| Crystal | Symmetry | Method | Remark | net spin moment [μ_B/atom] |
|---|---|---|---|---|
| Be13Se15 | Cm | r2SCAN+rVV10 | - | 0.00 |
| Y4As2Se3 | P-3m1 | r2SCAN+rVV10 | - | 0.00 |
| Cs2H(NH2) | Pnna | DFT-HSE06 | - | 0.00 |
| NbCoAl | P4122 | DFT-r2SCAN | the magnetic order is undecided | 0.56 |
| Mg14Ge17N32 | P1 | DFT-r2SCAN | - | 0.00 |
| K3CaY3Sc6Ni6Bi8Se3 | P3m1 | DFT-r2SCAN | - | 0.00 |
| Zr8Ni9Si7 | Cm | DFT-r2SCAN | - | 0.00 |
| Ag4GaTa3O12 | P21/m | DFT-r2SCAN | - | 0.10 |
| Li4Cu2SbAsS8 | Cm | DFT-r2SCAN | - | 0.00 |
| Ag13Zn2 | P-1 | DFT-r2SCAN | - | 0.00 |
| Mn2Co2Al7 | C2/m | DFT-r2SCAN | - | 0.00 |
| AlP | R-3 | DFT-r2SCAN | - | 0.00 |
| RhVO4 | Cmcm | DFT-HSE06 | - | 0.00 |
| ScTi6Ru7 | R-3 | DFT-r2SCAN | - | 0.00 |
| Li10PbHg5Sn4Te20 | I222 | r2SCAN+rVV10 | - | 0.00 |
| Pt14AlGe | P4/mmm | DFT-r2SCAN | - | 0.00 |